Computed values

| Crystal | Method | Remark | Energy to replace one aluminum atom with scandium using the elemental solids as reservoirs [eV] |
|---|---|---|---|
| substitutional Sc at a top-layer Al site of the Al-terminated NiAl(100) surface | BEEF-vdW on rescaled rev-vdW-DF2 geometries | the same calculation in rev-vdW-DF2 missed its lab check on pure metals; the clean slab may be magnetic | -0.79 |